Calculated properties

In the lab, YN (Fm-3m) shows a formation enthalpy of -71 kcal/mol (298 K).
Q: What does PBE give for YN in P63/mmc (started as NiAs type)?
A: The E_f is -1.4 eV atom⁻¹.

Task: estimate the PET-MAD-S 1.6 (machine-learned potential) result for CdZnS2 in No. 160.
Answer: elastic stiffness constant C44 18.67 GPa, Poisson's ratio (Hill) 0.349, speed of sound (longitudinal, polycrystalline) 4.571 km s⁻¹, transverse sound velocity vt of the polycrystalline aggregate 2.201 km s⁻¹ and Debye temperature (elastic) 261.5 K